1. low-density amorphous InGaZnO4 (5.53 g/cm³), Ga atom (bonded to 4 O; 3.43 Å from the defect) at interstitial H (charge -1; as H on metal; nearest metals Ga at 1.5 Å, Ga at 2.5 Å, Zn at 2.8 Å, Ga at 3.3 Å and Ga at 3.4 Å): LAK on r2SCAN geometries (remark: such values missed their lab check; a learned potential made the glass; usually not the lowest form at this charge; includes a lasting rearrangement of the glass) quadrupole interaction constant C_Q of the ⁷¹Ga nucleus 15.7 MHz
2. amorphous Ga2O3 (a-Ga2O3), Ga atom (bonded to 5 O; 3.05 Å from the defect) at an O vacancy holding one H (charge +1; as H on metal; the missing O was bonded to 3 Ga; nearest metals Ga at 1.8 Å, Ga at 2.0 Å, Ga at 2.3 Å, Ga at 3.1 Å and Ga at 3.2 Å): LAK on r2SCAN geometries (remark: such values missed their lab check; a learned potential made the glass) quadrupole interaction constant C_Q of the ⁷¹Ga nucleus -13.2 MHz